{"compound": "hydrolysis of the Ge-H bond of Ge(GeH3)3-H (a cluster model of germanium) by water assisted by NH3 in aqueous solution", "system": "microsolvated by 3 additional H2O, c(etchant) = 1 mol/L, direct path without an adduct", "method": "ωB97M-V/SMD//B3LYP-D4", "remark": "this method missed its lab check", "ΔG of the reactant complex vs. separated reactants (25 °C) [kJ mol⁻¹]": 25.1, "ΔG(separated reactants → TS) at 25 °C for Ge–H rupture accompanied by Ge–O formation and H transfer [kJ mol⁻¹]": 150.2, "G_rel of the product complex (25 °C, reference: infinitely separated reactants) [kJ mol⁻¹]": 29.5}
{"compound": "reaction NiCp2* → Ni(Cp)* + (Cp)* on Ni/Si-terminated NiSi(111) precovered with 2.6 N(CH3)2 per nm²", "system": "1.54 nm² of surface per periodic cell", "method": "harmonic transition-state theory on rev-vdW-DF2", "remark": "this method missed its lab check on clean surfaces' barriers; any barrier to entering the layer is left out; only an estimate, as no saddle converged; may be too fast, as any rise to the separated fragments isn't counted", "decadic logarithm of the reactive sticking coefficient at 300 °C in the absence of blocking by the layer": -7.8}